First-principles data

Within DFT (PBEsol), Y2Ga2AlInN6 (P1) (P1 order with 43% unlike pairs) (remark: doubtful: it includes the strain energy of another functional's geometry) is found to have an energy relative to the P1 order with 71% unlike pairs of 0.300 meV/atom.